With hybrid DFT (HSE06), we obtain for orthorhombic Y3PSbAs in Pmmn (superlattice, 2/2 stacking) (remark: doubtful: the k-mesh, or the interpolation on it, may be too coarse) a density of states within about 0.4 eV of the Fermi energy of 0.076 states/eV per atom. With MS1, we obtain for Y6Ru4ZnCd in P4/mmm (2 + 2 superlattice) (remark: doubtful: differences from other cells or methods may come from unequal k-meshes, smearings or other settings) a density of states within about 0.4 eV of the Fermi energy of 0.603 states/eV per atom. Calculations on MoP2 in Cmc21 with DFT (PBEsol) yield a density of states within about 0.4 eV of the Fermi energy of 0.180 states/eV per atom. With DFT (PBEsol), we obtain for rhombohedral Zr3Ta3Al2 intermetallic in R32 a density of states within about 0.4 eV of the Fermi energy of 1.185 states/eV per atom. Calculations on Sr2MgZnN in P4/mmm with HSE12 yield a density of states within about 0.4 eV of the Fermi energy of 0.542 states/eV per atom. Calculations on Hf2Sn2S2Se5Te in P3m1 (2 + 2 superlattice) with DFT (PBEsol) yield a density of states within about 0.4 eV of the Fermi energy of 0.144 states/eV per atom. Calculations on tetragonal nickel boride Ni2B in I4/mcm with rev-vdW-DF2 yield a density of states within about 0.4 eV of the Fermi energy of 0.645 states/eV per atom. Calculations on HfZrGe2 in Pmc21 (2 + 2 superlattice) with r²SCAN+D3(BJ) yield a density of states within about 0.4 eV of the Fermi energy of 0.272 states/eV per atom. Calculations on tetragonal Ta2VMn intermetallic in P4/mmm with DFT (PBEsol) yield a density of states within about 0.4 eV of the Fermi energy of 0.893 states/eV per atom. Calculations on ZrTiSi4 in Amm2 (1 + 1 superlattice) with LAK yield a density of states within about 0.4 eV of the Fermi energy of 0.249 states/eV per atom. Calculations on Au4CuIn in Cmmm with WC yield a density of states within about 0.4 eV of the Fermi energy of 0.295 states/eV per atom. With SOGGA, we obtain for tetragonal barium iron cobalt phosphide BaFeCoP2 in I-4m2 a density of states within about 0.4 eV of the Fermi energy of 0.535 states/eV per atom. Calculations on cubic WCo4Pt intermetallic in F-43m with r²SCAN+rVV10 yield a density of states within about 0.4 eV of the Fermi energy of 1.049 states/eV per atom, a spin polarisation near the Fermi level of -54.97 % and a maximum atom-resolved spin moment of 1.832 Bohr magnetons. With OFR2, we obtain for L12 TiRh3 a density of states within about 0.4 eV of the Fermi energy of 0.900 states/eV per atom. With hybrid DFT (HSE06), we obtain for CoSeS in Pmn21 a density of states within about 0.4 eV of the Fermi energy of 0.200 states/eV per atom, a spin polarisation near the Fermi level of 100 % and a maximum atom-resolved spin moment of 1.272 Bohr magnetons. Calculations on Ta8MnFeP2 in P422 (1 + 1 superlattice) with DFT-LDA yield a density of states within about 0.4 eV of the Fermi energy of 0.912 states/eV per atom, a spin polarisation near the Fermi level of -2.23 % and a maximum atom-resolved spin moment of 0.320 Bohr magnetons. Calculations on hexagonal barium copper bismuth arsenide Ba2Cu2BiAs in P-6m2 (superlattice, 1/1 stacking) with rev-vdW-DF2 yield a density of states within about 0.4 eV of the Fermi energy of 0.286 states/eV per atom. With HSE12, we obtain for orthorhombic Pt2Pd2Fe3Co3 intermetallic in Pmn2_1 (superlattice, 2/2 stacking) a density of states within about 0.4 eV of the Fermi energy of 0.301 states/eV per atom, a spin polarisation near the Fermi level of -26.39 % and a maximum atom-resolved spin moment of 3.544 Bohr magnetons. With TM, we obtain for Ti4InPb in C2/m (2 + 2 superlattice) a density of states within about 0.4 eV of the Fermi energy of 1.072 states/eV per atom. Calculations on orthorhombic Ni2BC in Amm2 (superlattice, 1/1 stacking) with MS-B86bl yield a density of states within about 0.4 eV of the Fermi energy of 0.483 states/eV per atom. With DFT (PBEsol), we obtain for trigonal Sr2AgHgBi2 intermetallic in P3m1 (superlattice, 1/1 stacking) a density of states within about 0.4 eV of the Fermi energy of 0.407 states/eV per atom and a highest zone-center phonon frequency of the computed cell of 126.1 cm^-1. Calculations on orthorhombic TaNi3AlGa intermetallic in Pmmm (superlattice, 2/2 stacking) with DFT (r2SCAN) yield a density of states within about 0.4 eV of the Fermi energy of 0.643 states/eV per atom. With DFT (PBEsol), we obtain for trigonal CuAuNiSn2 intermetallic in P3m1 a density of states within about 0.4 eV of the Fermi energy of 0.356 states/eV per atom. Calculations on orthorhombic NbGeO4 in Cmmm (superlattice, 1/1 stacking) with DFT (PBEsol) yield a density of states within about 0.4 eV of the Fermi energy of 0.212 states/eV per atom.